| crystal | case | method | remark | result |
|---|---|---|---|---|
| clean TiN(100) surface | reaction [C6H6N]* + AlHMe2 → Me* + [C6H6N]AlHMe* (AlHMe2 = hydridodimethylaluminium) at a full inhibitor layer of aniline (bound by aniline → C6H6N* + ½ H2; 4.5 per nm²), less one molecule per cell,, 1.78 nm² surface unit cell, gas-phase pressure of 10 Pa | transition-state theory on r²SCAN+rVV10 | not checked against measurements; a lower path may exist; from a constrained structure, not a true saddle; in the adsorbed product the ligand only bridges to the surface; its electronic state is in doubt; the top may be a constrained point on the way into the layer; the top of the way in, as none of the reaction's own was located; with estimated vibrations | lg(k$_{rev}$/s⁻¹), T = 250 °C 2.9 |
| bare W(110) surface | reaction MoCl5 → MoCl5* (between the inhibitors) at a full inhibitor layer of FC6H4NH2 (bound by FC6H4NH2 → C6H5NF* + ½ H2; 2.7 per nm²), 1.48 nm² surface unit cell, gas-phase pressure of 10 Pa | transition-state theory on optB88-vdW//r²SCAN+rVV10 | not checked against measurements; each molecule is taken to wait as the bound ion; from a constrained structure, not a true saddle; the inhibitors move aside, over an unknown barrier; the top may be a constrained point on the way into the layer; with estimated vibrations | lg(k$_{rev}$/s⁻¹), T = 400 °C -17.7; base-10 logarithm of the reactive sticking coefficient, 400 °C -9.6 |
| amorphous HfO$_2$ surface bearing 6.7 OH groups per nm² | reaction O-H* + Mo(NMe2)4 → O-Mo(NMe2)3* + HNMe2 (Mo(NMe2)4 = tetrakis(dimethylamido)molybdenum), 1.19 nm² surface unit cell, gas-phase pressure of 10 Pa | transition-state theory on r²SCAN+rVV10 | this method missed its lab check on sticking probabilities; a spin crossing wasn't calculated; its electronic state is in doubt; one patch of a glass that a learned potential made; the path was followed in a higher electronic state | lg(k$_{rev}$/s⁻¹), T = 250 °C 3.8; base-10 logarithm of the reactive sticking coefficient, 250 °C 0.0 |
| amorphous Al2O3 with 7.2 OH per nm² | reaction O-H* + Si3H8 → O-SiH2(SiH3)* + SiH4, 1.11 nm² cell, gas at 10 Pa | transition-state theory on rev-vdW-DF2//r²SCAN+rVV10 | this method missed its lab check on sticking probabilities; one patch of a glass that a learned potential made; other bonds change too; the slab has a lower form; with estimated vibrations | lg(k$_{rev}$/s⁻¹), T = 250 °C -5.6; base-10 logarithm of the reactive sticking coefficient, 250 °C -9.8 |